Computed values

Compound, Space group, Theory, PbTe–SnTe mixing energy (Fm3̄m endmembers as reference) [meV per atom]
SnPbTe₂, P4/mmm, r2SCAN, 7.278
Sn₃PbTe₄, Pm3̄m, WC, 4.697